compound & case & functional & remark & result \\
\hline
α-Al2O3 & Nb at the Al position, charge 0, spin 1, about C3 symmetry, nucleus: Al with 6 O at 1.84 to 1.98 Å, 3.57 Å from the atom with the most spin, mean of 3 alike & PBEsol on HSE06 geometries & the sign means little, as η is near 1 & quadrupole coupling constant CQ(²⁷Al) 2.27 MHz \\
wurtzite AlN & Os at the Al position, charge 0, spin 1/2, about Cs symmetry, nucleus: Al with 4 N at 1.88 to 1.91 Å, 3.25 Å from the atom with the most spin & DD-PBE0 on HSE06 geometries & - & quadrupole coupling constant CQ(²⁷Al) 3.26 MHz; N↑ − N↓ in the atom's Voronoi cell 0.004 electrons \\